Simulation summary

Zr₂CaBaO₆ (Cmmm, No. 65) | rigid-ion Morse (force field) | energy relative to the P4/mmm (form 1) phase: -8.69 meV/atom